Relaxed structures from a DFT study of the gas-phase abstraction Rh(EtCp)(chd) + OH → Rh(cyclo[CH2CHCHCHCHCH])(EtCp) + H2O; chd: 1,3-cyclohexadiene

They can include metastable forms and fragments. Learned potentials proposed many of the starting structures.

The reactants' complex (13 C, 18 H, 1 O and 1 Rh atoms, doublet), relaxed in ωB97X-D3(BJ):
33
pbc="F F F"
Rh -0.528 -0.096 0.733
C 2.392 2.255 0.188
H 3.31 2.558 -0.339
H 1.601 2.079 -0.558
H 2.075 3.104 0.814
C 2.632 1.003 1.029
H 3.415 1.201 1.782
H 3.029 0.192 0.395
C 1.405 0.498 1.739
C 0.366 1.275 2.313
H 0.282 2.361 2.279
C -0.589 0.383 2.905
H -1.502 0.682 3.421
C -0.109 -0.953 2.766
H -0.592 -1.857 3.134
C 1.09 -0.883 1.996
H 1.708 -1.73 1.695
C 0.323 -0.638 -1.193
H 1.395 -0.683 -0.98
C -0.082 0.183 -2.353
H 0.623 0.935 -2.72
C -1.264 0.005 -2.955
H -1.527 0.625 -3.82
C -2.309 -0.955 -2.454
H -2.809 -1.441 -3.31
H -3.071 -0.35 -1.941
C -1.778 -2.029 -1.485
H -2.567 -2.309 -0.772
H -1.536 -2.948 -2.051
C -0.507 -1.672 -0.74
H -0.045 -2.511 -0.208
O -2.213 0.563 0.024
H -2.62 1.152 0.668
